DFT results

Compound  Symmetry  Case  Method  Result  measured
ordered Sn₀.₅Ge₀.₅  I4̄m2, #119  -  PBE  electronic DOS in a window of about ±0.2 eV centered on the Fermi energy 0.467 states/eV per atom; mean Fermi speed 11.99 10⁵ m/s  -
ScTaSnAs  Pmmn  -  r2SCAN  electronic DOS in a window of about ±0.2 eV centered on the Fermi energy 0.606 states/eV per atom  -
MoO2  Pnnm  on the lattice of MnO2  LAK  electronic DOS in a window of about ±0.2 eV centered on the Fermi energy 0.577 states/eV per atom  -
lanthanum tristannide (LaSn₃)  Pm3̄m, #221  cell parameters taken from LaPb₃  RPBE  electronic DOS in a window of about ±0.2 eV centered on the Fermi energy 0.704 states/eV per atom  -
Ca₂F₃N₃Ru₂  Fmm2, #42  cell parameters taken from Sr₂Ru₂N₃F₃  AM05  electronic DOS in a window of about ±0.2 eV centered on the Fermi energy 0.189 states/eV per atom  -
nickel monosilicide (NiSi)  P6₃/mmc, #194  -  PBE  electronic DOS in a window of about ±0.2 eV centered on the Fermi energy 0.445 states/eV per atom; mean Fermi speed 6.940 10⁵ m/s; ΔE (vs. Pnma phase) 98.42 meV/atom  -
RuCu2Al  Fm-3m  -  LDA  electronic DOS in a window of about ±0.2 eV centered on the Fermi energy 0.575 states/eV per atom; mean Fermi speed 3.904 10⁵ m/s  -
L12 MnNi₃  Pm3̄m, #221  -1% biaxial strain parallel to (111)  PBEsol  electronic DOS in a window of about ±0.2 eV centered on the Fermi energy 1.132 states/eV per atom; near-EF spin polarization 11.94 %; max. atomic spin moment ms 3.019 Bohr magnetons; energy relative to the unstrained structure 3.335 meV/atom; mean in-plane stress (negative in compression) -4.792 GPa  unstrained MnNi3 (Pm-3m): ordered moment = 3.2 μB (for Mn, ordered alloy)
Al  Fm-3m  -  rSCAN  electronic DOS in a window of about ±0.2 eV centered on the Fermi energy 0.364 states/eV per atom; mean Fermi speed 15.20 10⁵ m/s  -
B2 nickel monoaluminide  -  under +4.5% shear between [110] and [001]  AM05  electronic DOS in a window of about ±0.2 eV centered on the Fermi energy 0.408 states/eV per atom; mean Fermi speed 7.354 10⁵ m/s; energy relative to the unstrained structure 9.648 meV/atom; shear stress 5.879 GPa  -
C₂VW  Pmm2, #25  -3% biaxial strain parallel to (001)  optB88-vdW  electronic DOS in a window of about ±0.2 eV centered on the Fermi energy 0.671 states/eV per atom; mean Fermi speed 3.095 10⁵ m/s; energy relative to the unstrained structure 41.66 meV/atom; mean in-plane stress (negative in compression) -23.86 GPa  -
AuBi3  P4/mmm  at 2 GPa  WC  electronic DOS in a window of about ±0.2 eV centered on the Fermi energy 0.454 states/eV per atom; mean Fermi speed 11.24 10⁵ m/s  -